DFT results

r²SCAN+U predicts that rhombohedral V₆Ti₄HfO₁₆ in R3̄m, #166 has a formation energy from the elements of -2.80 eV atom⁻¹. r²SCAN gives the (211) surface of cubic AuReTa₆ in Pm3̄, #200 a surface formation energy of 2.93 J m⁻². r²SCAN predicts that triclinic Cs₂Cm₂O₅ in P1̄, #2 has an atomic volume of 21.8 A^3/atom. r²SCAN gives the (100) surface of cubic AlW₂Ti in Fm3̄m, #225 a surface formation energy of 1.74 J m⁻². r²SCAN predicts that rhombohedral Ta₃ZrScC₅ in R3m, #160 has a shear modulus G of 209 GPa and an E of 501 GPa. diffusion Monte Carlo on cohesion (with LDA's fixed nodes, against r²SCAN) predicts that trigonal Cs₃BI₆ in P3, #143 has a diffusion Monte Carlo correction to the cohesive energy of 0.09 eV atom⁻¹. r²SCAN gives monoclinic V₃SrNSe₄ in Pm, #6 a theoretical VBM–CBM gap of 0.00 eV. r²SCAN predicts that monoclinic indium vanadate in P2₁/c, #14 has a magnetization M of 0.00 Bohr magnetons per atom.